Calculated properties

ferrous chloride, two-dimensional (2D) nanosheet, on the lattice of CuCl2 by PBEsol → work function φ 5.47 eV
PtHfO4 [I4_1md] by PBEsol → θD from the mean sound velocity 414.1 K
NbCu3S3Se [R3m] by LAK (remark: doubtful: it includes the strain energy of another functional's geometry) → formation enthalpy -0.78 eV atom⁻¹
SnFeRuZr [F-43m], on the lattice of ZrRuFeGe by SevenNet-0 (machine-learned potential) → incompressibility 270 GPa